crystal & case & functional & remark & ΔE$_r$ for forming the adsorbed products from the non-interacting reactants [eV] \\
\hline
bare (0001) face of ruthenium & reaction Ru(tmm)(CO)3 → C7H5O3Ru* + H* (by C-H scission; Ru(tmm)(CO)3 = tricarbonyl(trimethylenemethane)ruthenium) at a full inhibitor layer of HCOOH (bound by HCOOH → CHO2* + ½ H2; 7.6 per nm²), less one molecule per cell,, 1.57 nm² cell & r2SCAN+rVV10 & not checked against measurements; the inhibitors move aside, over an unknown barrier & 0.75 \\